DFT results

LAK on r2SCAN geometries gives a Zn atom (bonded to 4 O; 3.53 Å from the defect) at an O vacancy (charge +2; the missing O was bonded to 1 In, 1 Ga and 1 Zn; nearest metals Zn at 2.4 Å, In at 2.5 Å, Ga at 2.7 Å, Zn at 3.0 Å and In at 3.2 Å) in amorphous InGaZnO4 of low density (5.53 g/cm³) (remark: such values missed their lab check; a learned potential made the glass) an electric quadrupole interaction constant C_Q(⁶⁷Zn) of 29.3 MHz.